Simulation summary

Fe6Sr5O18 (R3m) / DFT-r2SCAN / energy of the lowest non-ferromagnetic order relative to the ferromagnetic state -39 meV per magnetic atom
Fe2Ba2O5 (P21) / DFT-r2SCAN / energy of the lowest non-ferromagnetic order relative to the ferromagnetic state -336 meV per magnetic atom
CoFeO4H2 (P21/c) / r²SCAN+U / energy of the lowest non-ferromagnetic order relative to the ferromagnetic state -105.1 meV per magnetic atom
TaU2C3 (R-3m) / DFT-r2SCAN / energy of the lowest non-ferromagnetic order relative to the ferromagnetic state -11 meV per magnetic atom
CrFeCoO4 (Imma) / r²SCAN+U / energy of the lowest non-ferromagnetic order relative to the ferromagnetic state -148 meV per magnetic atom
Ca5Mn3Tc8O24 (R3) / DFT-r2SCAN / energy of the lowest non-ferromagnetic order relative to the ferromagnetic state -206 meV per magnetic atom
2H-CoBaO3 / DFT-r2SCAN (remark: the magnetic order is undecided) / energy of the lowest non-ferromagnetic order relative to the ferromagnetic state 3 meV per magnetic atom
WSiI2Cl5 (P21/m) / r²SCAN+U+rVV10 / energy of the lowest non-ferromagnetic order relative to the ferromagnetic state -165 meV per magnetic atom
Os2FeO6 (C2/m) / r²SCAN+U / energy of the lowest non-ferromagnetic order relative to the ferromagnetic state 67 meV per magnetic atom
Ni3O4 (C2/m) / r²SCAN+U / energy of the lowest non-ferromagnetic order relative to the ferromagnetic state -47.9 meV per magnetic atom
FeOsO4 (P21212) / r²SCAN+U / energy of the lowest non-ferromagnetic order relative to the ferromagnetic state -168 meV per magnetic atom
ZnCo2V (Fm-3m) / DFT-r2SCAN / energy of the lowest non-ferromagnetic order relative to the ferromagnetic state -87 meV per magnetic atom